DFT results

3C-carborundum
functional: HSE06 with spin-orbit coupling where it matters, at 300 K
density of states effective mass of holes calculated with the HSE06 hybrid functional: 2.83 m_e

BaAg2Te2 [Pnma]
functional: HSE06 with spin-orbit coupling where it matters, at 300 K
density of states effective mass of holes calculated with the HSE06 hybrid functional: 0.47 m_e

Al1 Ge1 Te3 [R-3], carriers: holes
functional: HSE06 with spin-orbit coupling where it matters, at 300 K
density of states effective mass of holes calculated with the HSE06 hybrid functional: 0.85 m_e

Ag2 Hg1 Se3 Si1 Te1 [Cm]
functional: HSE06 with spin-orbit coupling where it matters, at 300 K
density of states effective mass of holes calculated with the HSE06 hybrid functional: 1.46 m_e

orthorhombic MgGeN2 [Pna21]
functional: HSE06 with spin-orbit coupling where it matters, at 300 K
density of states effective mass of holes calculated with the HSE06 hybrid functional: 1.52 m_e

indium monophosphide
functional: HSE06 with spin-orbit coupling where it matters, at 300 K
density of states effective mass of holes calculated with the HSE06 hybrid functional: 0.88 m_e

Cd2 Hg1 S1 Te2 [Cmc21]
functional: HSE06 with spin-orbit coupling where it matters, at 300 K
density of states effective mass of holes calculated with the HSE06 hybrid functional: 0.67 m_e

Ag2CdGeTe2S2 [C2]
functional: HSE06 with spin-orbit coupling where it matters, at 300 K
density of states effective mass of holes calculated with the HSE06 hybrid functional: 0.60 m_e

Ca2 Cu1 P3 Zn2 [P63/mmc]
functional: HSE06 with spin-orbit coupling where it matters, at 300 K
density of states effective mass of holes calculated with the HSE06 hybrid functional: 0.56 m_e

Ga4 Sb2 Sn1 Te1 [I-42m]
functional: HSE06 with spin-orbit coupling where it matters, at 300 K
density of states effective mass of holes calculated with the HSE06 hybrid functional: 0.48 m_e

3C-aluminium nitride
functional: HSE06 with spin-orbit coupling where it matters, at 300 K
density of states effective mass of holes calculated with the HSE06 hybrid functional: 6.77 m_e

ordered Ge0.75Si0.25Te [Pmn21]
functional: HSE06 with spin-orbit coupling where it matters, at 300 K
density of states effective mass of holes calculated with the HSE06 hybrid functional: 0.26 m_e

ordered GeTe0.875Se0.125 [R3m]
functional: HSE06 with spin-orbit coupling where it matters, at 300 K
density of states effective mass of holes calculated with the HSE06 hybrid functional: 1.00 m_e

Ag2BeSiS4 [I-4]
functional: HSE06 with spin-orbit coupling where it matters, at 300 K
density of states effective mass of holes calculated with the HSE06 hybrid functional: 2.54 m_e

monoclinic copper germanium sulphide [Cc]
functional: HSE06 with spin-orbit coupling where it matters, at 300 K
density of states effective mass of holes calculated with the HSE06 hybrid functional: 1.19 m_e

Cd1 Sc2 Se4 [Fd-3m]
functional: HSE06 with spin-orbit coupling where it matters, at 300 K
density of states effective mass of holes calculated with the HSE06 hybrid functional: 0.97 m_e

AlSiTe3 [P-31m]
functional: HSE06 with spin-orbit coupling where it matters, at 300 K
density of states effective mass of holes calculated with the HSE06 hybrid functional: 0.77 m_e

Be1 Hg3 Se4 [I-42m]
functional: HSE06 with spin-orbit coupling where it matters, at 300 K
density of states effective mass of holes calculated with the HSE06 hybrid functional: 0.46 m_e

BaCuScS3 [Cmcm]
functional: HSE06 with spin-orbit coupling where it matters, at 300 K
density of states effective mass of holes calculated with the HSE06 hybrid functional: 0.81 m_e

sulvanite-type copper tantalum selenide
functional: HSE06 with spin-orbit coupling where it matters, at 300 K
density of states effective mass of holes calculated with the HSE06 hybrid functional: 1.18 m_e

Pb1 Pt1 Se1 [P213]
functional: HSE06 with spin-orbit coupling where it matters, at 300 K
density of states effective mass of holes calculated with the HSE06 hybrid functional: 0.99 m_e

chalcopyrite cadmium silicon diphosphide
functional: HSE06 with spin-orbit coupling where it matters, at 300 K
density of states effective mass of holes calculated with the HSE06 hybrid functional: 0.42 m_e

Ag2 Hg1 S3 Se1 Sn1 [Cm]
functional: HSE06 with spin-orbit coupling where it matters, at 300 K
density of states effective mass of holes calculated with the HSE06 hybrid functional: 1.06 m_e

Ag3 P1 Se4 [Pmn21]
functional: HSE06 with spin-orbit coupling where it matters, at 300 K
density of states effective mass of holes calculated with the HSE06 hybrid functional: 2.30 m_e

Ag1 Ga1 Se1 Te1 [Cc], carriers: holes
functional: HSE06 with spin-orbit coupling where it matters, at 300 K
density of states effective mass of holes calculated with the HSE06 hybrid functional: 0.40 m_e

Zn5In2Te8 [I-4m2]
functional: HSE06 with spin-orbit coupling where it matters, at 300 K
density of states effective mass of holes calculated with the HSE06 hybrid functional: 0.56 m_e

CdAsP [I212121]
functional: HSE06 with spin-orbit coupling where it matters, at 300 K
density of states effective mass of holes calculated with the HSE06 hybrid functional: 0.86 m_e

Ag2HgSnSe2S2 [Pc], carriers: holes
functional: HSE06 with spin-orbit coupling where it matters, at 300 K
density of states effective mass of holes calculated with the HSE06 hybrid functional: 0.97 m_e

Ag1 Cu1 Ge1 Hg1 S4 [I-4], carriers: holes
functional: HSE06 with spin-orbit coupling where it matters, at 300 K
density of states effective mass of holes calculated with the HSE06 hybrid functional: 1.50 m_e

Ag2 Be1 Sn1 Te4 [I-42m]
functional: HSE06 with spin-orbit coupling where it matters, at 300 K
density of states effective mass of holes calculated with the HSE06 hybrid functional: 0.15 m_e

SrCaSn [Pnma]
functional: HSE06 with spin-orbit coupling where it matters, at 300 K
density of states effective mass of holes calculated with the HSE06 hybrid functional: 0.81 m_e

Ba1 In2 Sb4 [Pnma]
functional: HSE06 with spin-orbit coupling where it matters, at 300 K
density of states effective mass of holes calculated with the HSE06 hybrid functional: 0.29 m_e